Simulation summary

| formula | symmetry | case | method | remark | result |
|---|---|---|---|---|---|
| amorphous HfO2 with 6.7 OH per nm² | - | C atom (bonded to 3 H and Si; one of 2 alike) of intact adsorbed SiMe2Cl2, coverage 0.84 per nm² | r2SCAN on r2SCAN+rVV10 geometries | one small patch, and a learned potential made the glass; at best metastable, as a reacted form is lower; a bond of the surface opens | C Bader charge (ground state) -0.76 e; C Bader charge (core-hole state, incl. hole charge) -1.42 e; adsorbate's uptake of Bader electrons in response to core ionisation (overstates the charge transfer) 0.12 |
| non-crystalline SiO2 with 4.1 surface OH per nm² | - | reaction O-H* + O-TiI3* → (O)2TiI2* + HI (later ligand exchange; following O-H* + TiI4 → O-TiI3* + HI; the grafted Ti is bonded to one O and one OH of the surface), surface cell area 1.45 nm² | transition-state theory on HSE06-D3(BJ)//r2SCAN+rVV10 | r2SCAN+rVV10 missed its lab check on barriers; one patch of a glass that a learned potential made | log10 of the rate constant in s⁻¹ at 100 °C 5.9; log10 of the rate constant in s⁻¹ at 200 °C 7.2; log10 of the rate constant in s⁻¹ at 300 °C 8.0; log10 of the rate constant in s⁻¹ at 400 °C 8.6 |
| reaction Ru(EtCp)2* → Ru(cyclo[C(CHCH3)CHCHCHCH])(EtCp)* + H* on Al-terminated RuAl(100) precovered with 4.3 C2H5 per nm² | - | 1.61 nm² surface supercell | rev-vdW-DF2 | this method missed its lab check on clean surfaces' barriers | transition-state energy relative to the adsorbed reactant 1.66 eV; transition-state energy referenced to the vapor-phase reactant 1.06 eV; change in transition-state energy from the clean surface, with both energies relative to the gas 0.63 eV |
| 4H-SiC | P6_3mc | Mg_Si-O_C, 4H polytype, charge -1, spin 1/2, on the hexagonal site of C and the quasi-cubic site of Si, about Cs symmetry, nucleus: Mg with 1 O at 2.05 Å and 3 C at 2.07 to 2.10 Å, part of the defect, 3.42 Å from the atom with the most spin | r2SCAN on HSE06 geometries | the isotropic part lacks core polarization | ²⁵Mg isotropic hyperfine coupling constant -0.74 MHz; axial component b of the ²⁵Mg hyperfine tensor (A_∥ = A_iso + 2b) -0.08 MHz |
| hafnium at the coincidence-lattice interface of molybdenum (110) with the (0001) face of β-phase Si3N4 | - | one impurity atom per 1.05 nm², near-coincidence match of 15:2 surface cells, in-plane rotation 19.5°, misfit accommodated by straining Si3N4 3.6% and 1.5% | r²SCAN | this method missed its lab check; an idealized interface, with no sites tried inside the Si3N4; the fracture surfaces are metastable | change in ideal work of separation per segregant atom, Rice-Wang thermodynamic model, segregant on the Mo fracture surface (negative if embrittling) 0.51 eV; ΔW_sep per unit area, solute staying with the Mo slab on separation 0.08 J/m² |
| Si(100)-(2×1) slab with one NH2 at the same end of every dimer in a row and one H at the opposite end | - | F atom (bonded to Si of the surface; one of 2 alike) of reacted SF6 (split into F4S (with no bond to the surface) and 2 × F (on Si)), adsorbed at a surface density of 0.85 × 10¹⁴ per cm² | PBEsol ΔSCF on r2SCAN+rVV10 geometries | its lab check passed, but had no case like this; other products may be lower | binding energy E_b of the fluorine 1s level with respect to the vacuum level of the surface without adsorbates (calibrated to one measured line) 689.81 eV |
| monolayer NbOI2 in the NbOI2-type structure | - | +1% biaxial strain, the two metals of the cell moved opposite ways, lattice of the polar form | LDA | not checked against measurements | E − E_polar 0.49 meV per 8-atom cell |
| reaction Cu(hfac)(cod)* + O* → Cu(cod)* + CF3C(O)2CHC(CF3)O* on Cu(111) | - | cod: 1,5-cyclooctadiene, hfac: hexafluoroacetylacetonate | harmonic transition-state theory on RPBE//rev-vdW-DF2 | the saddle is only one stage's, and another may be higher; DFT didn't follow the whole path | log10 of the reverse rate coefficient in s⁻¹ per surface site at 300 °C, for unit coverages of the reacting species 10.5 |
| reaction Al(EtCp)I2* → Al(EtCp)I* + I* on Al/Ir-terminated IrAl(110) | - | - | rev-vdW-DF2 | this method missed its lab check; DFT didn't follow the whole path | transition-state energy referenced to the vapor-phase reactant -3.63 eV |
| first transition state in the aqueous cleavage of the Si-O bond of SiF3-OZr(OH)3 (a cluster model of a silicate of Zr) by OH⁻ | - | 3 further explicit waters, etchant at 1 mol/L, associative path; at this point: Si-O forms and H transfer | ωB97M-V/SMD//B3LYP-D4 | - | Si–O(leaving group) Wiberg bond index 0.89; IAO partial charge of the central Si 2.02 e; net atomic charge of the leaving O from IAO population analysis -1.01 e; Wiberg bond order of the Si–O bond being formed 0.25 |
| W(s) formation from WF6(g) and 3 CH3CH2OH(g) with 3 CH3CHO(g) and 6 HF(g) as by-products | - | - | ωB97M-V with measured sublimation enthalpies | this method missed its lab check | ΔH_rxn(298 K) 4.05 eV |
| clean h-La2O3(0001) | - | ligand transfer O* + Hacac → O-H* + acac*, which hands acac to a top La atom (originally bonded to 6 O), surface unit cell of 1.20 nm² | rev-vdW-DF2//r2SCAN+rVV10 | not checked against measurements | adsorption energy of the reactant in the initial state, negative when bound -0.89 eV; ΔE from the separated reactants to the product -1.49 eV |
| reaction N2H4* → 2 NH2* on Ru(0001) precovered with 1.9 (MeCp) per nm² | - | 1.59 nm² surface supercell | r2SCAN+rVV10//rev-vdW-DF2 | the same calculation in rev-vdW-DF2 missed its lab check on clean surfaces' barriers; any barrier to entering the layer is left out | transition-state energy referenced to the vapor-phase reactant -0.87 eV |
| reaction Rh(C2H4)2(acac)* → Rh(C2H4)(acac)* + C2H4* on Rh(111) precovered with 7.6 CO per nm² | - | 1.57 nm² cell, acac: acetylacetonate | harmonic transition-state theory on rev-vdW-DF2 | this method missed its lab check on clean surfaces' barriers; the barrier may be far too high, as the path may not begin at the reactant's lowest pose; a lower path may have been missed; no saddle was found on the path; may be too fast, as any rise to the separated fragments isn't counted | log10 k_fwd (s⁻¹) at 200 °C 7.6; log10 k_fwd (s⁻¹) at 300 °C 9.1; log10 k_fwd (s⁻¹) at 400 °C 10.2 |
| surface reaction SiF2N(CH3)2_ads → SiFN(CH3)2_ads + F_ads on C54-type TiSi2(131) terminated by both Si and Ti atoms (axis convention a < b < c) | - | - | optB88-vdW//rev-vdW-DF2 | not checked against measurements | ΔE_rxn (species adsorbed separately) -0.44 eV |
| Si2N2O | Cmc2_1 | B_Si-N_O, charge -1, spin 1/2, about C1 symmetry, nucleus: Si with 1 O at 1.63 Å and 3 N at 1.70 to 1.75 Å, 3.93 Å from the atom with the most spin | PBEsol on HSE06 geometries | - | N↑ − N↓ in the atom's Voronoi cell 0.006 electrons |